AlCl3 adsorbed on Al-terminated RuAl(100) precovered with 14.9 Al per nm², 1.07 nm² cell | optB88-vdW//rev-vdW-DF2 (remark: the same calculation in rev-vdW-DF2 missed its lab check on clean surfaces; the layer is metastable) | adsorption energy (negative values indicate binding) -1.59 eV | change in adsorbate binding energy from the clean surface (positive = weakened, negative = strengthened) 0.98 eV
MeOH adsorbed on Si(111), with one OH on each top Si atom, coverage 0.87 per nm², intact | HSE06-D3//r²SCAN+rVV10 (remark: not checked against measurements; an idealized termination) | E_ads (negative for stable adsorption) -0.78 eV
F* on Ru(0001) with 3.9 pre-adsorbed O* per nm², 1.02 nm² surface supercell | rev-vdW-DF2 (remark: this method missed its lab check on clean surfaces) | adsorption energy (negative values indicate binding) -4.21 eV | change in adsorbate binding energy from the clean surface (positive = weakened, negative = strengthened) 0.07 eV
Al(CH3)3 on acac-precovered Rh(111) (1.9 acac/nm²), 1.57 nm² cell, acac: acetylacetonate | RPBE//rev-vdW-DF2 (remark: the same calculation in rev-vdW-DF2 missed its lab check on clean surfaces; an adsorbed state may be short-lived) | adsorption energy (negative values indicate binding) -0.10 eV
CHF3 adsorbed on Ge(100)-(2×1), with one OH and one H on each dimer, and every OH on the same side of the row, coverage 0.78 per nm², intact | RPBE-D3//r²SCAN+rVV10 (remark: not checked against measurements) | E_ads (negative for stable adsorption) -0.26 eV
atomic Cl adsorbate on the Si termination of Mo3Si(110) after preadsorption of F to an areal density of 14.8 atoms/nm², 1.35 nm² surface supercell | r²SCAN+rVV10//rev-vdW-DF2 (remark: the same calculation in rev-vdW-DF2 missed its lab check on clean surfaces; the surface itself rearranges; the layer has a lower arrangement that the search missed; may include a further rebuilding of the surface) | adsorption energy (negative values indicate binding) -3.34 eV
SiClF3 adsorbed on Co/Si-terminated CoSi2(110) | RPBE//rev-vdW-DF2 (remark: the same calculation in rev-vdW-DF2 missed its lab check) | adsorption energy (negative values indicate binding) 0.14 eV | formation energy (gas-phase reference states: HF, SiH4, HCl, H2) -4.02 eV
AlCl2F/NiAl(100) (Al-terminated) | rev-vdW-DF2 (remark: this method missed its lab check) | adsorption energy (negative values indicate binding) -2.74 eV | E_f (vs. Al(s), HCl(g), HF(g), H2(g)) -5.99 eV
iPrOH adsorbed on bare β-Si3N4(0001), 0.67 intact molecules per nm² | ωB97M-V//r²SCAN+rVV10 (remark: not checked against measurements; the surface is metastable, as it has a lower form; at best metastable, as a reacted form is lower in r2SCAN+rVV10) | E_ads (negative for stable adsorption) -0.82 eV
Cu(dmap)2 adsorbed on Al-terminated θ-CuAl2(001) precovered with 2.7 C2H5 per nm², 1.83 nm² cell, dmap: 1-dimethylamino-2-propoxide | rev-vdW-DF2 (remark: this method missed its lab check on clean surfaces; the surface itself rearranges; an adsorbed state may be short-lived) | adsorption energy (negative values indicate binding) -4.75 eV
B2H6 on the GaN(0001) surface with 3/4 ML OH and 1/4 ML H2O on the top Ga atoms, 0.95 intact molecules per nm² | HSE06-D3//r²SCAN+rVV10 (remark: not checked against measurements; the slab has an unscreened polarization field; the surface is metastable, as it has a lower form; at best metastable, as a reacted form is lower in r2SCAN+rVV10) | E_ads (negative for stable adsorption) -0.32 eV
InMe3 adsorbed on α-cristobalite SiO2(101) with 4.9 Cl per nm², 0.61 intact molecules per nm² | r²SCAN+rVV10 (remark: not checked against measurements) | E_ads (negative for stable adsorption) -0.46 eV
Al(iPr-amd)(CH3)2 adsorbed on Co(0001), iPr-amd: N,N'-diisopropylacetamidinate | RPBE//rev-vdW-DF2 (remark: the same calculation in rev-vdW-DF2 missed its lab check; some starts fell apart, so it may be short-lived) | adsorption energy (negative values indicate binding) 0.55 eV | E_f (vs. Al(s), CH4(g), NH3(g), H2(g)) 9.15 eV
CH3CH2I* on Br-precovered Mo(110), 5.3 Br nm⁻², 1.12 nm² surface supercell | optB88-vdW//rev-vdW-DF2 (remark: the same calculation in rev-vdW-DF2 missed its lab check on clean surfaces) | adsorption energy (negative values indicate binding) -0.88 eV | change in adsorbate binding energy from the clean surface (positive = weakened, negative = strengthened) 0.53 eV
Ir(MeCp)(chd) adsorbed on Ir(211) precovered with 5.5 H per nm², 1.82 nm² cell, chd: 1,3-cyclohexadiene | RPBE//rev-vdW-DF2 (remark: the same calculation in rev-vdW-DF2 missed its lab check on clean surfaces; an adsorbate's ring lies on the surface, and has nearly left its metal) | adsorption energy (negative values indicate binding) -0.41 eV
XeF2 adsorbed on bare wurtzite-phase ZnO(10-10), 0.75 intact molecules per nm² | ωB97M-V//r²SCAN+rVV10 (remark: not checked against measurements; at best metastable, as a reacted form is lower in r2SCAN+rVV10) | E_ads (negative for stable adsorption) -0.86 eV
SiH2Cl2 on an initially clean (100) surface of ZrN, 0.73 intact molecules per nm² | rev-vdW-DF2 (remark: the same calculation in r2SCAN+rVV10 missed its lab check; at best metastable, as a reacted form is lower in r2SCAN+rVV10) | E_ads (negative for stable adsorption) -2.11 eV
Al(CH3)2Cl adsorbed on Al-terminated γ-TiAl(110) precovered with 8.8 CH3 per nm², 1.37 nm² surface supercell | r²SCAN+rVV10//rev-vdW-DF2 (remark: the same calculation in rev-vdW-DF2 missed its lab check on clean surfaces; the surface itself rearranges; the layer rearranges into a lower form than its reference; an adsorbed state may be short-lived; the layer has a lower arrangement that the search missed; the search may have missed a lower arrangement of the layer; may include a further rebuilding of the surface; the layer is metastable; the slab's lower magnetic state isn't used) | adsorption energy (negative values indicate binding) -0.54 eV
PF3/Ni2Al3(10-11) (Al-terminated) | rev-vdW-DF2 (remark: this method missed its lab check; an adsorbate has partly split; some starts fell apart, so it may be short-lived) | adsorption energy (negative values indicate binding) -1.82 eV | E_f [HF(g)/PH3(g)/H2(g) reference] -3.22 eV
F adatom on Al/Rh-terminated RhAl(110) with 6.9 Al(CH3) per nm² preadsorbed, 1.01 nm² surface supercell | r²SCAN+rVV10//rev-vdW-DF2 (remark: the same calculation in rev-vdW-DF2 missed its lab check on clean surfaces; the surface itself rearranges; the layer rearranges into a higher form than its reference, and a lower one may exist) | adsorption energy (negative values indicate binding) -4.27 eV | change in adsorbate binding energy from the clean surface (positive = weakened, negative = strengthened) 0.29 eV
Hf(MeCp)2Me(OMe) adsorbed on bare W(110), 0.67 intact molecules per nm² | vdW-DF2 (remark: the same calculation in r2SCAN+rVV10 missed its lab check; partly dissociated, with a bond stretched by over 18%) | E_ads (negative for stable adsorption) -1.48 eV
NO on an initially clean (100) surface of MgO, 0.71 intact molecules per nm² | ωB97M-V//r²SCAN+rVV10 (remark: not checked against measurements) | E_ads (negative for stable adsorption) -0.12 eV
atomic I adsorbed on Si-terminated MnP-type RhSi(011) (axes b < a < c) precovered with 12.6 Si per nm², 1.58 nm² cell | RPBE//rev-vdW-DF2 (remark: the same calculation in rev-vdW-DF2 missed its lab check on clean surfaces; the search may have missed a lower arrangement of the layer) | adsorption energy (negative values indicate binding) -2.09 eV | change in adsorbate binding energy from the clean surface (positive = weakened, negative = strengthened) -0.18 eV
AlEt3 adsorbed on amorphous HfO2 with 6.7 F per nm², coverage 0.84 per nm², intact | rev-vdW-DF2//r²SCAN+rVV10 (remark: not checked against measurements; one small patch, and a learned potential made the glass; counts from the monomer, though the vapour can be largely dimers; the surface is metastable, as it has a lower form) | E_ads (negative for stable adsorption) -1.57 eV